Calculated properties

We ran r2SCAN on tetragonal PdCo8 [I4/mmm, No. 139] (remark: metallic, and in good metals electrons carry most of the heat) and found that its ratio of bulk modulus to shear modulus is 2.07, its P-wave velocity VP is 5.91 km s⁻¹, its transverse elastic wave velocity vt is 3.21 km s⁻¹, its average elastic wave velocity vm is 3.58 km s⁻¹, its Debye temperature θD is 474 K and its amorphous limit of the lattice thermal conductivity is 1.4 W/(m·K). When trigonal ScLa2S3 [P-3m1, No. 164] is calculated with r2SCAN (remark: metallic, and in good metals electrons carry most of the heat), the ratio of bulk modulus to shear modulus is 2.03, the P-wave velocity VP is 5.37 km s⁻¹, the transverse elastic wave velocity vt is 2.93 km s⁻¹, the average elastic wave velocity vm is 3.27 km s⁻¹, the Debye temperature θD is 343 K and the amorphous limit of the lattice thermal conductivity is 0.78 W/(m·K). When double perovskite IrNiSr2O6 [P2_1/c, No. 14] is calculated with r2SCAN+U, the ratio of bulk modulus to shear modulus is 2.43, the P-wave velocity VP is 5.72 km s⁻¹, the transverse elastic wave velocity vt is 2.95 km s⁻¹, the average elastic wave velocity vm is 3.30 km s⁻¹, the Debye temperature θD is 428 K and the amorphous limit of the lattice thermal conductivity is 1.2 W/(m·K). We ran r2SCAN on rhombohedral barium magnesium carbonate (BaMg(CO3)2) [R-3, No. 148] and found that its ratio of bulk modulus to shear modulus is 2.19, its P-wave velocity VP is 5.67 km s⁻¹, its transverse elastic wave velocity vt is 3.02 km s⁻¹, its average elastic wave velocity vm is 3.38 km s⁻¹, its Debye temperature θD is 437 K and its amorphous limit of the lattice thermal conductivity is 1.2 W/(m·K). We ran r2SCAN+rVV10 on C6H8CdN10O4 [C2/c] and found that its ratio of bulk modulus to shear modulus is 2.81, its P-wave velocity VP is 3.78 km s⁻¹, its transverse elastic wave velocity vt is 1.86 km s⁻¹, its average elastic wave velocity vm is 2.08 km s⁻¹, its Debye temperature θD is 286 K and its amorphous limit of the lattice thermal conductivity is 0.89 W/(m·K). When orthorhombic Al2GaRu3 [Cmmm, No. 65] is calculated with r2SCAN (remark: metallic, and in good metals electrons carry most of the heat), the ratio of bulk modulus to shear modulus is 1.97, the P-wave velocity VP is 6.51 km s⁻¹, the transverse elastic wave velocity vt is 3.59 km s⁻¹, the average elastic wave velocity vm is 4.00 km s⁻¹, the Debye temperature θD is 502 K and the amorphous limit of the lattice thermal conductivity is 1.4 W/(m·K). When triclinic V5MgO10 [P1, No. 1] is calculated with r2SCAN+U, the ratio of bulk modulus to shear modulus is 2.39, the P-wave velocity VP is 7.59 km s⁻¹, the transverse elastic wave velocity vt is 3.93 km s⁻¹, the average elastic wave velocity vm is 4.40 km s⁻¹, the Debye temperature θD is 589 K and the amorphous limit of the lattice thermal conductivity is 1.7 W/(m·K). When tetragonal Mn2Ca3Si3O12 [I4_1/a, No. 88] is calculated with r2SCAN+U, the ratio of bulk modulus to shear modulus is 2.33, the P-wave velocity VP is 7.82 km s⁻¹, the transverse elastic wave velocity vt is 4.08 km s⁻¹, the average elastic wave velocity vm is 4.57 km s⁻¹, the Debye temperature θD is 612 K and the amorphous limit of the lattice thermal conductivity is 1.8 W/(m·K). When rhombohedral AuPt8Ca3 [R3m, No. 160] is calculated with r2SCAN (remark: metallic, and in good metals electrons carry most of the heat), the ratio of bulk modulus to shear modulus is 2.39, the P-wave velocity VP is 4.13 km s⁻¹, the transverse elastic wave velocity vt is 2.14 km s⁻¹, the average elastic wave velocity vm is 2.40 km s⁻¹, the Debye temperature θD is 271 K and the amorphous limit of the lattice thermal conductivity is 0.68 W/(m·K). When tetragonal RuLaPF [P4/nmm, No. 129] is calculated with r2SCAN (remark: metallic, and in good metals electrons carry most of the heat), the ratio of bulk modulus to shear modulus is 1.90, the P-wave velocity VP is 5.62 km s⁻¹, the transverse elastic wave velocity vt is 3.12 km s⁻¹, the average elastic wave velocity vm is 3.48 km s⁻¹, the Debye temperature θD is 402 K and the amorphous limit of the lattice thermal conductivity is 0.99 W/(m·K). When LaMg2Ir2 [I4/mmm] is calculated with r2SCAN (remark: metallic, and in good metals electrons carry most of the heat), the ratio of bulk modulus to shear modulus is 4.65, the P-wave velocity VP is 3.65 km s⁻¹, the transverse elastic wave velocity vt is 1.49 km s⁻¹, the average elastic wave velocity vm is 1.69 km s⁻¹, the Debye temperature θD is 183 K and the amorphous limit of the lattice thermal conductivity is 0.49 W/(m·K). We ran r2SCAN on orthorhombic Cu6MgSc5 [Immm, No. 71] (remark: metallic, and in good metals electrons carry most of the heat) and found that its ratio of bulk modulus to shear modulus is 2.18, its P-wave velocity VP is 5.26 km s⁻¹, its transverse elastic wave velocity vt is 2.80 km s⁻¹, its average elastic wave velocity vm is 3.13 km s⁻¹, its Debye temperature θD is 365 K and its amorphous limit of the lattice thermal conductivity is 0.92 W/(m·K). When rhombohedral Sn4PdCo2 [R-3m, No. 166] is calculated with r2SCAN (remark: metallic, and in good metals electrons carry most of the heat), the ratio of bulk modulus to shear modulus is 2.13, the P-wave velocity VP is 4.43 km s⁻¹, the transverse elastic wave velocity vt is 2.38 km s⁻¹, the average elastic wave velocity vm is 2.66 km s⁻¹, the Debye temperature θD is 298 K and the amorphous limit of the lattice thermal conductivity is 0.72 W/(m·K). We ran r2SCAN on Li4GeO4 [Cmcm] and found that its ratio of bulk modulus to shear modulus is 1.69, its P-wave velocity VP is 7.14 km s⁻¹, its transverse elastic wave velocity vt is 4.11 km s⁻¹, its average elastic wave velocity vm is 4.56 km s⁻¹, its Debye temperature θD is 641 K and its amorphous limit of the lattice thermal conductivity is 1.9 W/(m·K). When Cs2U2W2O13 [P-1] is calculated with r2SCAN, the ratio of bulk modulus to shear modulus is 2.00, the P-wave velocity VP is 3.09 km s⁻¹, the transverse elastic wave velocity vt is 1.69 km s⁻¹, the average elastic wave velocity vm is 1.88 km s⁻¹, the Debye temperature θD is 210 K and the amorphous limit of the lattice thermal conductivity is 0.50 W/(m·K). When orthorhombic RhTaGe [Pnma, No. 62] is calculated with r2SCAN (remark: metallic, and in good metals electrons carry most of the heat), the ratio of bulk modulus to shear modulus is 2.33, the P-wave velocity VP is 5.36 km s⁻¹, the transverse elastic wave velocity vt is 2.80 km s⁻¹, the average elastic wave velocity vm is 3.13 km s⁻¹, the Debye temperature θD is 376 K and the amorphous limit of the lattice thermal conductivity is 0.99 W/(m·K). We ran r2SCAN on Sr3Pd7Sn2 [R-3m] (remark: metallic, and in good metals electrons carry most of the heat) and found that its ratio of bulk modulus to shear modulus is 2.69, its P-wave velocity VP is 3.97 km s⁻¹, its transverse elastic wave velocity vt is 1.98 km s⁻¹, its average elastic wave velocity vm is 2.22 km s⁻¹, its Debye temperature θD is 240 K and its amorphous limit of the lattice thermal conductivity is 0.58 W/(m·K). We ran r2SCAN on monoclinic Pt6Y2Si [C2/m, No. 12] (remark: metallic, and in good metals electrons carry most of the heat) and found that its ratio of bulk modulus to shear modulus is 3.01, its P-wave velocity VP is 4.21 km s⁻¹, its transverse elastic wave velocity vt is 2.02 km s⁻¹, its average elastic wave velocity vm is 2.27 km s⁻¹, its Debye temperature θD is 260 K and its amorphous limit of the lattice thermal conductivity is 0.68 W/(m·K). When monoclinic Cu2BiF6 [C2/m, No. 12] is calculated with r2SCAN (remark: metallic, and in good metals electrons carry most of the heat), the ratio of bulk modulus to shear modulus is 4.64, the P-wave velocity VP is 3.60 km s⁻¹, the transverse elastic wave velocity vt is 1.47 km s⁻¹, the average elastic wave velocity vm is 1.67 km s⁻¹, the Debye temperature θD is 205 K and the amorphous limit of the lattice thermal conductivity is 0.62 W/(m·K). When ScMgSb [P4/nmm] is calculated with r2SCAN (remark: metallic, and in good metals electrons carry most of the heat), the ratio of bulk modulus to shear modulus is 1.82, the P-wave velocity VP is 4.68 km s⁻¹, the transverse elastic wave velocity vt is 2.64 km s⁻¹, the average elastic wave velocity vm is 2.93 km s⁻¹, the Debye temperature θD is 303 K and the amorphous limit of the lattice thermal conductivity is 0.67 W/(m·K). We ran r2SCAN on monoclinic Pt5RhTi6 [C2/m, No. 12] (remark: metallic, and in good metals electrons carry most of the heat) and found that its ratio of bulk modulus to shear modulus is 2.25, its P-wave velocity VP is 5.19 km s⁻¹, its transverse elastic wave velocity vt is 2.74 km s⁻¹, its average elastic wave velocity vm is 3.06 km s⁻¹, its Debye temperature θD is 368 K and its amorphous limit of the lattice thermal conductivity is 0.96 W/(m·K). When cubic AlCuRh2 [Fm-3m, No. 225] is calculated with r2SCAN (remark: metallic, and in good metals electrons carry most of the heat), the ratio of bulk modulus to shear modulus is 2.34, the P-wave velocity VP is 5.95 km s⁻¹, the transverse elastic wave velocity vt is 3.11 km s⁻¹, the average elastic wave velocity vm is 3.48 km s⁻¹, the Debye temperature θD is 441 K and the amorphous limit of the lattice thermal conductivity is 1.2 W/(m·K). We ran r2SCAN on orthorhombic Ga5Ru6Ti [Cmmm, No. 65] (remark: metallic, and in good metals electrons carry most of the heat) and found that its ratio of bulk modulus to shear modulus is 2.16, its P-wave velocity VP is 6.02 km s⁻¹, its transverse elastic wave velocity vt is 3.22 km s⁻¹, its average elastic wave velocity vm is 3.60 km s⁻¹, its Debye temperature θD is 448 K and its amorphous limit of the lattice thermal conductivity is 1.2 W/(m·K). We ran r2SCAN on orthorhombic Pt2Co [Pnma, No. 62] (remark: metallic, and in good metals electrons carry most of the heat) and found that its ratio of bulk modulus to shear modulus is 2.45, its P-wave velocity VP is 4.60 km s⁻¹, its transverse elastic wave velocity vt is 2.37 km s⁻¹, its average elastic wave velocity vm is 2.65 km s⁻¹, its Debye temperature θD is 327 K and its amorphous limit of the lattice thermal conductivity is 0.89 W/(m·K).